First-principles data

Task: estimate the optB88-vdW//rev-vdW-DF2 result for the conversion of adsorbed CH3CH2OH to adsorbed CH3CHOH plus adsorbed hydrogen on Ru(0001) covered beforehand by 0.6 p-cymene per nm² (1.59 nm² cell, cymene: p-cymene) (remark: not checked against measurements).
Answer: reaction energy with each species adsorbed separately -0.06 eV

Q: What does r²SCAN+rVV10//rev-vdW-DF2 give for the reaction MoCp2* + H* → Mo(Cp)* + CpH* on Si-terminated hexagonal MoSi2(10-11) (remark: this method puts whole depositions too far uphill; the surface itself rearranges)?
A: The reaction energy with each species adsorbed separately is -0.12 eV.

Q: What does RPBE//rev-vdW-DF2 give for HCHO* → HCO* + H* on Mo(110) precovered with 2.7 CH2CHCH2/nm² (cell cross-section 1.12 nm^2) (remark: not checked against measurements)?
A: The reaction energy with each species adsorbed separately is -0.59 eV.

Task: estimate the RPBE//rev-vdW-DF2 result for the reaction cyclo[CH(O)CHCHCHCH]* → (Cp)* + O* on Rh(111) precovered with 9.9 O per nm² (cell cross-section 1.01 nm^2) (remark: not checked against measurements; the layer rearranges into a higher form than its reference, and a lower one may exist; the search may have missed a lower arrangement of the layer).
Answer: reaction energy with each species adsorbed separately -0.22 eV

Q: What does r²SCAN+rVV10//rev-vdW-DF2 give for cyclo[CCHCH2CH2CHCHCHCH]* → cyclo[CCHCH2CHCHCHCHCH]* + H* on Al/Cu-terminated θ-CuAl2(101) (remark: not checked against measurements)?
A: The reaction energy with each species adsorbed separately is 0.06 eV.

Task: estimate the r²SCAN+rVV10//rev-vdW-DF2 result for the reaction CH2* → CH* + H* on Al/Ru-terminated RuAl(110) (remark: not checked against measurements; the slab's lower magnetic state isn't used).
Answer: reaction energy with each species adsorbed separately -0.82 eV

Task: estimate the ωB97M-V//r²SCAN+rVV10 result for the ligand transfer F* + NbCl5 → Cl* + NbFCl4, which hands Cl to a top Ga atom (originally bonded to 3 F and 2 O) on fluorinated β-Ga2O3(010) with 11.6×10¹⁴ F/cm² (1.37 nm^2 surface supercell) (remark: not checked against measurements; the ligand ends on another atom; the surface is metastable, as it has a lower form).
Answer: reaction energy from the most strongly bound state found to the separated products 2.09 eV

Task: estimate the RPBE//rev-vdW-DF2 result for the reaction SiClI3* → SiClI2* + I* on Si-terminated Mo5Si3(110) (remark: not checked against measurements).
Answer: reaction energy with each species adsorbed separately -0.34 eV

Q: What does optB88-vdW//rev-vdW-DF2 give for the decomposition of surface-bound CH3CHCHC to surface-bound CH3CCHC and hydrogen adatom on Ir(100) (remark: not checked against measurements)?
A: The reaction energy with each species adsorbed separately is -0.14 eV.

Task: estimate the rev-vdW-DF2 result for the reaction Ni(EtCp)2* → Ni(EtCp)* + (EtCp)* on Ni/Si-terminated NiSi(010) (axes b < a < c) (remark: this method puts whole depositions too far uphill).
Answer: reaction energy with each species adsorbed separately -2.55 eV

Q: What does rev-vdW-DF2 on r²SCAN+rVV10 geometries give for the reaction C=C + HBr → C(Br)-CH of one molecule with one C=C bond in amorphous C96H54 (a-C:H, [H] = 36 at.%) (at one 1.35 Å bond picked for a low transition state, with the attacked C bonded to 1 H and 2 C, and the double bond's other C to 1 H and 2 C at angles of 118° and 125° to the bond) (remark: the same calculation in r2SCAN+rVV10 missed its lab check on reaction energies; the glass is a bond-switching model)?
A: The E(product) − E(empty glass) − E(free molecule) is -0.15 eV.

Q: What does rev-vdW-DF2 give for the reaction MoOCl3* → MoOCl2* + Cl* on Si-terminated Mo3Si(110) precovered with 17.7 Si per nm² (1.35 nm² cell) (remark: this method puts whole depositions too far uphill; the surface itself rearranges; an adsorbed state may be short-lived; the search may have missed a lower arrangement of the layer)?
A: The reaction energy with each species adsorbed separately is -0.42 eV.